{"compound": "clean (0001) surface of ruthenium", "system": "reaction [C12H28NSi]* + HfCl4 → Cl* + [C12H28NSi]HfCl3* at a full inhibitor layer of (dimethylamino)dimethyl(octyl)silane (bound by SiMe2(nOct)(NMe2) → SiC12H28N* + ½ H2; 1.9 per nm²), 1.57 nm² cell, gas at 10 Pa", "method": "transition-state theory on optB88-vdW//r2SCAN+rVV10", "remark": "not checked against measurements; an unconfirmed saddle; with estimated vibrations", "decadic logarithm of the rate coefficient in s⁻¹ for reaction out of the adsorbed state at 250 °C": 1.3}
{"compound": "amorphous MoO3, OH coverage 4.1 nm⁻² (native MoOx model)", "system": "MoO2Cl2 adsorbed on a full inhibitor layer of ethanol (bound by EtOH + OH* → C2H5O* + H2O; 3.4 per nm²), 1.46 nm² cell, gas at 10 Pa", "method": "transition-state theory on r2SCAN+rVV10", "remark": "not checked against measurements; one patch of a glass that a learned potential made; with estimated vibrations", "log₁₀ of the equilibrium fractional surface coverage of the undissociated molecule at 400 °C, reactions excluded": -7.8}
{"compound": "bare (100)-oriented Ge substrate with p(2×2)-ordered buckled dimers vs. an a-SiO2 substrate with 4.1 surface OH groups/nm²", "system": "initial uptake of SiCl4 with no inhibitor, precursor at 10 Pa", "method": "transition-state theory on r2SCAN+rVV10 (no better than guessing on published processes)", "remark": "this method missed its lab check on sticking probabilities; first steps on ideal surfaces, not a film's selectivity; one patch of a glass that a learned potential made; the reference surface relaxed to a lower form; the slab has a lower form; this approach missed its lab check on selectivity; uptake on bare Ge may be too low", "log10 of the uptake-rate selectivity for bare Ge over SiO2 at 400 °C": 4.2}
{"compound": "amorphous HfO2 with 6.7 OH per 100 Å² of surface", "system": "reaction Mo(PhEt)2 → Mo(PhEt)* + PhEt (Mo(PhEt)2 = bis(ethylbenzene)molybdenum), 1.19 nm² cell, gas at 10 Pa", "method": "transition-state theory on optB88-vdW//r2SCAN+rVV10", "remark": "r2SCAN+rVV10 missed its lab check on sticking probabilities; a lower path may exist; an approximate top, which may be no true saddle; crowded by its periodic images; its electronic state is in doubt; one patch of a glass that a learned potential made; the saddle covers only part of the step; with estimated vibrations", "log10 of the net rate per site in s⁻¹ at 150 °C, ignoring competing reactions": -11.9, "log10 of the net rate per site in s⁻¹ at 250 °C, ignoring competing reactions": -7.8, "log10 of the net rate per site in s⁻¹ at 350 °C, ignoring competing reactions": -6.7, "log10 of the net rate per site in s⁻¹ at 450 °C, ignoring competing reactions": -6.0}
{"compound": "methylated amorphous SiO2 (a model of SiOCH), with 2.8 Si-CH3 and 1.4 OH per nm², carrying the product of O-H* + Mo(cht)(CO)3 → O-Mo(CO)3(cht·H)*", "system": "reaction Mo(CO)3(cht·H)* + H2 → MoH(CO)3* + cht·H2, 1.45 nm² cell, gas at 10 Pa", "method": "transition-state theory on rev-vdW-DF2//r2SCAN+rVV10", "remark": "not checked against measurements; one patch of a glass that a learned potential made; the precursor's own reaction is doubtful; the slab may have a lower form; with estimated vibrations", "Ea for desorption of the gaseous product (Arrhenius, 250 °C) [eV]": 0.84, "log10(k_des/s⁻¹) of the gaseous product at 250 °C": 11.5}
{"compound": "clean TiN (100) facet", "system": "reaction Ru(chd)(CO)3 → Ru(chd)(CO)2* + CO* (Ru(chd)(CO)3 = tricarbonyl(1,3-cyclohexadiene)ruthenium) at a full inhibitor layer of aniline (bound by aniline → C6H6N* + ½ H2; 4.5 per nm²), 1.78 nm² cell, gas at 10 Pa", "method": "transition-state theory on rev-vdW-DF2//r2SCAN+rVV10", "remark": "not checked against measurements; from a constrained structure, not a true saddle; the final products' energy is unknown; with estimated vibrations", "log10 of the net rate per site in s⁻¹ at 150 °C, ignoring competing reactions": -55.3, "log10 of the net rate per site in s⁻¹ at 250 °C, ignoring competing reactions": -45.3, "log10 of the net rate per site in s⁻¹ at 350 °C, ignoring competing reactions": -38.4}
{"compound": "bare (001) face of TiSi2 in the C54 structure (Strukturbericht notation)", "system": "H2O adsorbed on a full inhibitor layer of acetic acid (bound by AcOH → C2H3O2* + H*; 3.2 per nm²), 1.57 nm² cell, gas at 10 Pa", "method": "transition-state theory on optB88-vdW//r2SCAN+rVV10", "remark": "r2SCAN+rVV10 missed its lab check on layers' densities and losses; includes a rearrangement of the surface; the slab has a lower form", "log₁₀ of the equilibrium fractional surface coverage of the undissociated molecule at 250 °C, reactions excluded": -4.7}
{"compound": "native cobalt oxide, modelled as wurtzite CoO(0001) with 5.7 bridging OH/nm²", "system": "reaction [C6H6N]* + MoO2Cl2 → Cl* + [C6H6N]MoO2Cl at a full inhibitor layer of aniline (bound by aniline + OH* → C6H6N* + H2O; 3.6 per nm²), less one molecule per cell,, 1.40 nm² cell, gas at 10 Pa", "method": "transition-state theory on optB88-vdW//r2SCAN+rVV10", "remark": "not checked against measurements; an unconfirmed saddle; other bonds change too; this method nearly closes the oxide's gap; with estimated vibrations", "log10 of the net rate per site in s⁻¹ at 250 °C, ignoring competing reactions": -1.6, "log10 of the net rate per site in s⁻¹ at 400 °C, ignoring competing reactions": 2.9, "log10 of the net rate per site in s⁻¹ at 550 °C, ignoring competing reactions": 4.1}
{"compound": "amorphous InGaZnO4 with 6.9 OH per nm²", "system": "reaction Hf(OtBu)4 → Hf(OtBu)3* + OtBu* (with one of the surface's OH pulled off it and onto the Hf in the product's settled form; Hf(OtBu)4 = tetrakis(tert-butoxo)hafnium), 2.33 nm² cell, gas at 10 Pa", "method": "transition-state theory on optB88-vdW//r2SCAN+rVV10", "remark": "r2SCAN+rVV10 missed its lab check on sticking probabilities; a lower path may exist; includes a rearrangement of the surface; one patch of a glass that a learned potential made; the adsorbed molecule has a nearly broken bond; the slab has a lower form; with estimated vibrations", "decadic logarithm of the rate coefficient in s⁻¹ for reaction out of the adsorbed state at 250 °C": -3.1}
{"compound": "bare W(110)", "system": "reaction WF6 → WF5* + F* at a full inhibitor layer of aniline (bound by aniline → C6H6N* + ½ H2; 2.7 per nm²), less one molecule per cell,, 1.48 nm² cell, gas at 10 Pa", "method": "transition-state theory on optB88-vdW//r2SCAN+rVV10", "remark": "not checked against measurements; the product can fall back, so it assumes a further step that takes 1 s; with estimated vibrations", "log10 of the net rate per site in s⁻¹ at 250 °C, ignoring competing reactions": 0.7, "log10 of the net rate per site in s⁻¹ at 400 °C, ignoring competing reactions": 0.8, "log10 of the net rate per site in s⁻¹ at 550 °C, ignoring competing reactions": 0.8}
{"compound": "bare cubic TaN(100), distorted", "system": "reaction [C6H6N]* + Hf(NMe2)4 → NMe2* + [C6H6N]Hf(NMe2)3* (Hf(NMe2)4 = tetrakis(dimethylamido)hafnium) at a full inhibitor layer of aniline (bound by aniline → C6H6N* + ½ H2; 3.9 per nm²), less one molecule per cell,, 1.54 nm² cell, gas at 10 Pa", "method": "transition-state theory on r2SCAN+rVV10", "remark": "not checked against measurements; an upper limit; from a constrained structure, not a true saddle; its electronic state is in doubt; the final products' energy is unknown; the ideal slab's distortion is peculiar to this cell; the true top may be higher; with estimated vibrations", "log10 of the net rate per site in s⁻¹ at 150 °C, ignoring competing reactions": -28.1, "log10 of the net rate per site in s⁻¹ at 250 °C, ignoring competing reactions": -24.4, "log10 of the net rate per site in s⁻¹ at 350 °C, ignoring competing reactions": -21.9}
{"compound": "amorphous-like RuO2 layer on Ru(0001) with 3.8 surface OH per nm² (modelling Ru's native oxide)", "system": "H2O adsorbed on a full inhibitor layer of acetic acid (bound by AcOH + OH* → C2H3O2* + H2O; 3.8 per nm²), 1.57 nm² cell, gas at 10 Pa", "method": "transition-state theory on r2SCAN+rVV10", "remark": "this method missed its lab check on layers' densities and losses; one patch of a glass that a learned potential made", "log₁₀ of the equilibrium fractional surface coverage of the undissociated molecule at 250 °C, reactions excluded": -0.6}
{"compound": "clean (111) surface of copper", "system": "reaction Ru(EtCp)(dmpd) → C14H19Ru* + H* (by C-H scission; Ru(EtCp)(dmpd) = (2,4-dimethylpentadienyl)(ethylcyclopentadienyl)ruthenium) at a full inhibitor layer of acetylacetone (enol) (bound by Hacac → C5H7O2* + ½ H2; 2.7 per nm²), 1.48 nm² cell", "method": "rev-vdW-DF2//r2SCAN+rVV10", "remark": "not checked against measurements; the inhibitors move aside, over an unknown barrier", "ΔE_rxn (separated reactants → adsorbed products) [eV]": 1.10}
{"compound": "OH-terminated hexagonal La2O3(0001) at a coverage of 10.0 OH nm⁻²", "system": "MoCl5 adsorbed on a full inhibitor layer of butanethiol (bound by BuSH + OH* → C4H9S* + H2O; 5.8 per nm²), less one molecule per cell,, 1.20 nm² cell", "method": "transition-state theory on rev-vdW-DF2//r2SCAN+rVV10", "remark": "not checked against measurements; the slab has a lower form; the surface has many forms, and lower ones may exist; with estimated vibrations", "activation energy for molecular desorption from the Arrhenius equation at 400 °C [eV]": 0.61, "base-10 logarithm of the rate constant for desorption of the intact molecule in s⁻¹ at 250 °C": 10.6, "base-10 logarithm of the rate constant for desorption of the intact molecule in s⁻¹ at 400 °C": 12.0, "base-10 logarithm of the rate constant for desorption of the intact molecule in s⁻¹ at 550 °C": 12.8}
{"compound": "amorphous Si2N2O (1.7 NH2/nm², 3.4 OH/nm², 3.4 NH/nm²)", "system": "reaction N-H* + Hf(NMe2)4 → N-Hf(NMe2)3* + HNMe2 (Hf(NMe2)4 = tetrakis(dimethylamido)hafnium) at a full inhibitor layer of (dimethylamino)trimethylsilane (bound by SiMe3(NMe2) + H* → SiC3H9* + C2H7N; 2.5 per nm²), 1.18 nm² cell", "method": "r2SCAN+rVV10", "remark": "one patch of a glass that a learned potential made; the slab has a lower form", "Bader partial charge on the reacting H atom in the transition-state structure [e]": 0.48, "Bader partial charge on the reacting Hf atom in the transition-state structure [e]": 2.43}
{"compound": "amorphous Si3N4 with F and NH surface densities of 4.3 and 4.3 nm⁻², respectively", "system": "reaction F* + Hf(OtBu)4 → OtBu* + HfF(OtBu)3 (Hf(OtBu)4 = tetrakis(tert-butoxo)hafnium), 1.16 nm² cell, gas at 10 Pa", "method": "transition-state theory on optB88-vdW//r2SCAN+rVV10", "remark": "r2SCAN+rVV10 missed its lab check on sticking probabilities; crowded by its periodic images; its edge-sharing tetrahedra may be unusually reactive; one patch of a glass that a learned potential made; the slab has a lower form; with estimated vibrations", "decadic logarithm of the rate coefficient in s⁻¹ for reaction out of the adsorbed state at 250 °C": -0.7}